DFT results

According to RPBE, the Al-rich anti-phase boundary on the (1 1 1) plane with translation vector 1/2[1 -1 1] in OsAl (CsCl structure) (remark: not checked against measurements) has an areal energy of the APB, μ_Al equal to the energy per atom of elemental Al of -0.084 J m⁻².
At the transition-state theory on r²SCAN+rVV10 level, the reaction [C2H3O2]* + HfCl4 → Cl* + [C2H3O2]HfCl3* at a full inhibitor layer of acetic acid (bound by AcOH + OH* → C2H3O2* + H2O; 5.7 per nm²) on wurtzite CoO(0001) with 5.7 bridging OH per nm² (a model of cobalt's native oxide) (1.40 nm² cell, gas at 10 Pa) (remark: not checked against measurements; a higher saddle may lie on the way; an unconfirmed saddle; in the adsorbed product the ligand only bridges to the surface; the product can fall back, so it assumes a further step that takes 1 s; with estimated vibrations) shows a log10 of the net rate per site in s⁻¹ at 150 °C, ignoring competing reactions of 3.0, a log10 of the net rate per site in s⁻¹ at 250 °C, ignoring competing reactions of 1.5 and a log10 of the net rate per site in s⁻¹ at 350 °C, ignoring competing reactions of -0.7.
At the PBEsol ΔSCF on r²SCAN+rVV10 geometries level, a C atom (in C11H25HfN3; bonded to H, 2 C and Hf; one of 5 alike) of reacted HfCp(NMe2)3 (turned into C11H25HfN3 (with H2 from the slab, on O)) on α-SiO2(0001) (quartz) with 9.7 geminal Si–OH groups per nm² (coverage 0.70 per nm²) (remark: not checked against measurements; other products may be lower) shows a C 1s XPS chemical shift vs. C bonded to H, 2 C and Hf in the free HfCp(NMe2)3 molecule of 0.98 eV.
At the HSE06 level, a Si dangling bond (backed by two O and one Si) with added H near the interface of SiO2 on Si(111) (1.4 Å into the amorphous SiO2 from interface 1) (remark: one site in one model; a lower structure may be missing; this method missed its lab check) shows a binding energy (positive = bound) relative to interstitial H located 9.0 Å into the Si, with the Fermi level at the Si valence band maximum of 1.76 eV, an Eb (relative to H_i at 9.0 Å depth in Si, EF = EV + Eg/2 of Si, positive if bound) of 2.89 eV and a binding energy with respect to the hydrogen interstitial 9.0 Å deep in the silicon (positive when bound) for a Fermi level at the silicon conduction band edge of 2.89 eV.
At the rev-vdW-DF2 level, the reaction Ta(HN(CH3)2)(N(CH3)2)2(NH2)* → Ta(N(CH3)2)2(NH2)* + HN(CH3)2* on N-terminated ε-TaN(10-11) shows a transition-state Ta–N bond length for the bond being broken of 3.25 angstrom, a modulus of the imaginary harmonic frequency of the transition structure on a rigid slab of 59 1/cm, a total net Bader charge of the adsorbed species in the TS geometry of -0.37 e and a ZPE correction to the forward barrier of -0.08 eV.
At the a collision-limit estimate on ωB97M-V//PBE0-D3(BJ) level, the gas-phase reaction SbMe2(NCO) → SbMe2 + NCO (remark: not checked against measurements) shows an upper bound on log10(k∞/s⁻¹) at 200 °C of -19.3, an upper bound on log10(k∞/s⁻¹) at 300 °C of -12.7 and an upper bound on log10(k∞/s⁻¹) at 400 °C of -8.1.
According to ωB97X-D3(BJ), the gas-phase reaction Ru(chd)(CO)2 + cyclo[NHSiH2NHSiH2] → RuH(cyclo[NSiH2NHSiH2])(chd)(CO)2 (second reactant: a molecular model of a silazane ring of two Si; surface modeled: silicon nitride; chd: 1,3-cyclohexadiene) (remark: a structure keeps a stray imaginary mode) has a H–N interatomic distance for the bond undergoing reaction in the second reactant of 1.00 angstrom and a MBO(H–N) for the reacting bond in the second reactant of 0.96.
At the PBEsol level, HfO2:Ca (Pca2₁, 3.12% cation-site substitution, 1.56% of O sites vacant for charge balance) ((001) film at +3% biaxial strain, one quasi-random Hf31CaO63 cell, uniform polarization reversal through the tetragonal structure) (remark: not checked against measurements; the tetragonal structure is no minimum here, so the path may pass by others) shows an end-point energy difference of the switching path (final minus initial) at fixed dopant arrangement of 9.5 meV per formula unit and a half of the polarisation reversal 2P_s along the c-axis of 38.0 μC/cm2.
According to r²SCAN+rVV10, the wurtzite polymorph of GaN ((0001) film at -2% biaxial strain, lowest unconstrained path found for polarization reversal in 48 formula units) (remark: not checked against measurements) has a polarization switching barrier of 141.5 meV per formula unit.
At the r2SCAN level, O at the coincidence interface of Cu(111) with N-terminated TiN(111) (substituting for Cu 1.7 Å from the interface plane, one solute atom per 0.66 nm², matched at 4:3 surface cells, rotated by 30°, TiN strained by -2.4% and -2.4%) (remark: not checked against measurements; an idealized interface, with no sites tried inside the TiN) shows an E_seg vs. interstitial solute in bulk Cu (E_seg < 0: segregation favored) of -0.40 eV.
At the optB88-vdW//rev-vdW-DF2 level, the reaction Ni(iPr-dad)2* + O* → Ni(CH3CH(CH3)NCHCHNC(CH3)CH3)(iPr-dad)* + OH* on Ni(111) (iPr-dad: 1,4-diisopropyl-1,4-diazabutadiene) (remark: the same calculation in rev-vdW-DF2 missed its lab check; a lower minimum lies just before the saddle) shows a barrier height from the separately adsorbed reactants of 0.28 eV.
At the optB86b-vdW level, a 3-layer stack of MoSi2N4 in AbBcBbA BcCaCcB AbBcBbA stacking (sites lettered from the bottom, anions in capitals) (remark: not checked against measurements) shows an interlayer distance between the facing atomic planes of layers 1 and 2 from the bottom of 2.986 angstrom and an interlayer distance between the facing atomic planes of layers 2 and 3 from the bottom of 2.986 angstrom.
According to LDA, zinc-blende-type GaN alloyed with Nd at a cation fraction of 16.7% (stress-free, one quasi-random Ga40Nd8N48 cell) (remark: the same calculation in HSE06 missed its lab check; 4f levels left out) has a calculated E_gap (counting any defect levels) of 1.70 eV.
According to a collision-limit estimate on r²SCAN-D4//PBE0-D3(BJ), the gas-phase reaction BMe2F → BMeF + Me (remark: not checked against measurements) has an upper bound on log10(k∞/s⁻¹) at 200 °C of -26.7, an upper bound on log10(k∞/s⁻¹) at 300 °C of -18.8 and an upper bound on log10(k∞/s⁻¹) at 400 °C of -13.2.
According to PBE0-D3(BJ)/SMD//B3LYP-D4 with 12 explicit outer waters, the reaction [Ni(H2O)6]²⁺ + H3SiO4⁻ ⇌ [Ni(H3SiO4)(H2O)5]⁺ + H2O in aqueous solution (ligand, in any protonation state: silicate) (remark: the same calculation in ωB97M-V/SMD missed its lab check; the method's mean absolute error on like measurements is 2.2 log units) has a log10 of the stability constant at 25 °C of 4.0.
At the harmonic transition-state theory on r²SCAN+rVV10//rev-vdW-DF2 level, the reaction Al(CH3CH(CH2)CH3)* → Al* + CH3CH(CH2)CH3* on Al/Ir-terminated IrAl(110) (remark: the same calculation in rev-vdW-DF2 missed its lab check on barriers; a much lower path may exist) shows a log10 of the forward rate constant in s⁻¹ at 200 °C of -5.8, a log10 of the forward rate constant in s⁻¹ at 300 °C of -2.6, a log10 of the forward rate constant in s⁻¹ at 400 °C of -0.3 and a log10 of the reverse rate coefficient in s⁻¹ per surface site at 300 °C, for unit coverages of the reacting species of 4.4.